We ran LDA on r2SCAN+rVV10 geometries on a freestanding HfO₂ membrane with (-111) faces and 6 cation layers, derived from the monoclinic P21/c polymorph (2×1 cell, bare, doped with 2 Al for Hf and 1 O vacancy per 87 Å² cell, dopants in the second cation layer) (remark: the same calculation in r2SCAN+rVV10 missed its lab check) and found that its segregation energy from the film's middle (negative if favorable) is -0.256 eV per Al.